{"compound": "barium pernitride", "space_group": "C2/c", "system": "(010) surface, 4.4-Å-thick slab", "method": "DFT-PBEsol", "work function [eV]": 1.8}
{"compound": "IrCu", "space_group": "R-3m", "system": "(11-20) surface, 8.0-Å-thick slab", "method": "vdW-DF-cx", "work function [eV]": 4.6}
{"compound": "NbMo5", "space_group": "P2/m", "system": "(100) surface, 11.0-Å-thick slab", "method": "DFT-r2SCAN", "work function [eV]": 3.9}
{"compound": "Hf3Si2", "space_group": "P4/mbm", "system": "(100) surface, 7.0-Å-thick slab", "method": "DFT-PBEsol", "work function [eV]": 3.9}